Simulation summary

With r2SCAN, we obtain for In₆BiSb₂Te₂Se (C2/m, no. 12) a volume per atom of 28.6 Å³ per atom. Calculations on Mg₃ZnSe₄ (Amm2, no. 38) with r2SCAN yield a directional harmonic mean hole mass ⟨1/mh*⟩⁻¹ of 0.968 m₀, a maximum zone-centre vibrational frequency of the computational cell of 315.0 1/cm and an energy of mixing ΔE_mix (reference states: MgSe and ZnSe, both in space group P42/mnm) of 10.73 meV/atom. Calculations on ScBiS₃ (R3c, no. 161) (+0.8% [1-100] uniaxial strain) with PBEsol yield an energy relative to the unstrained structure of 0.284 meV/atom and a tension-positive uniaxial stress of 0.491 GPa. Calculations on LaRuCoB2 (I-4m2) with HSE12s yield a DOS within ~0.2 eV of EF of 0.136 states/eV per atom, a shear modulus (VRH average) of 69.82 GPa, a Young's modulus (Voigt–Reuss–Hill average) of 177.7 GPa, a stiffness matrix element C11 of 330.6 GPa, a stiffness matrix element C12 of 63.92 GPa and a stiffness matrix element C13 of 51.48 GPa.